[r²SCAN] GeS, two-dimensional (2D) nanosheet, isotropic in-plane strain of +1.5%: computed electronic band gap = 2.18 eV
[PBE0@PBE] Al6P5As [P-4m2], at 1 GPa: computed electronic band gap = 2.73 eV
[HSE06@PBE] NaLiB2O4 [I-4], -2.4% uniaxial strain along [110]: computed electronic band gap = 8.58 eV
[HSE06] HgCd2S2Se [P3m1], ε_biax = +1.6% in the (0001) plane, all other strains zero: computed electronic band gap = 0.82 eV
[HSE06@PBE] RbLaAsCl [R3m], +1% biaxial strain in the (0001) plane, other dimensions held: computed electronic band gap = 2.70 eV
[HSE06@PBE] 19H-SiC [P3m1], (0001)-plane biaxial strain: +1.2%: computed electronic band gap = 2.84 eV; vs expt.: unstrained SiC (α, P63mc): band gap 3.03 eV (0 K)
[HSE06@PBE] GaS, two-dimensional (2D) nanosheet, in-plane uniaxial ε = -0.75%, ⊥ shortest lattice translation: computed electronic band gap = 3.33 eV
[HSE06] Be2Zn3Se2Te3 [R3m]: computed electronic band gap = 1.78 eV
[HSE06@PBE] ordered Ge0.5Si0.5O2 [C2], uniaxial strain ε = -4.5% along [001]: computed electronic band gap = 6.22 eV
[PBEsol] CdHg2Zn3O6 [Cm], +1.5% biaxial strain in the (100) plane: computed electronic band gap = 0.00 eV
[PBE] BN, sheet: computed electronic band gap = 4.66 eV
[r2SCAN+rVV10] SbFeO3 [R3m], -0.75% uniaxial strain along [0001]: computed electronic band gap = 1.73 eV